Calculated properties

GeSi$_3$ in P3m1, biaxially strained by +2.4% in the (0001) plane, cell otherwise fixed
functional: RPBE
E(ε) − E(0): 15.07 meV per atom
average of the two in-plane principal stresses (tension taken as positive): 4.407 GPa

Sb$_4$Se$_3$Te$_3$, two-dimensional (2D) nanosheet, biaxially strained in plane by +3%
functional: DFT (PBE)
E(ε) − E(0): 12.53 meV per atom
average in-plane stress σ$_{2D}$ (+ tensile, − compressive): 2.126 N/m

Ti2CN in R-3m, +1% biaxial strain in the (0001) plane
functional: PET-OMAD-S (machine-learned potential)
E(ε) − E(0): 3.103 meV per atom
average of the two in-plane principal stresses (tension taken as positive): 5.087 GPa

CuO in P42/mmc, -1.2% uniaxial strain along [001]
functional: CHGNet 0.3.0 (machine-learned potential)
E(ε) − E(0): 0.931 meV per atom
stress along the uniaxial loading direction (positive for tension): -2.112 GPa

MgZn4O5 in R3m, +1% biaxial strain in the (0001) plane
functional: rigid-ion Morse (force field)
E(ε) − E(0): 1.795 meV per atom
average of the two in-plane principal stresses (tension taken as positive): 2.425 GPa

ScGa$_2$AlN$_4$ in Pm, -1% [010] uniaxial strain
functional: DFT (PBE)
E(ε) − E(0): 0.949 meV per atom
stress along the uniaxial loading direction (positive for tension): -2.430 GPa

TaNbO5 in Pm, -1.5% uniaxial strain along [001]
functional: MACE-MPA-0 (machine-learned potential)
remark: doubtful
E(ε) − E(0): 1.407 meV per atom
stress along the uniaxial loading direction (positive for tension): -1.963 GPa

hcp copper, +1% [11$\bar{2}$0] uniaxial strain
functional: GFN1-xTB (tight binding)
E(ε) − E(0): 0.110 meV per atom
stress along the uniaxial loading direction (positive for tension): 0.541 GPa